{"formula": "a free-standing (110) film of 3 cation layers cut from rock salt (Fm-3m) GaN", "case": "bare", "xc": "r2SCAN on r2SCAN+rVV10 geometries", "remark": "not checked against measurements", "energy of the crystal that it was cut from relative to the bulk wurtzite (P63mc) phase [meV per cation]": 929.5}
{"formula": "unsupported ZnO(110) film (NaCl structure, Fm-3m, 3 cation layers)", "case": "nothing adsorbed on either face", "xc": "PBEsol on r2SCAN+rVV10 geometries", "remark": "not checked against measurements", "energy of the crystal that it was cut from relative to the bulk wurtzite (P63mc) phase [meV per cation]": 226.5}
{"formula": "free-standing (100) film of 2 cation layers cut from body-centred tetragonal (P42/mnm) AlN", "case": "indexed with a = 5.3 Å, b = 5.3 Å, c = 3.1 Å, no adsorbates", "xc": "one-shot HSE06 on r2SCAN+rVV10 orbitals and geometries", "remark": "not checked against measurements", "energy of the crystal that it was cut from relative to the bulk wurtzite (P63mc) phase [meV per cation]": 66.6}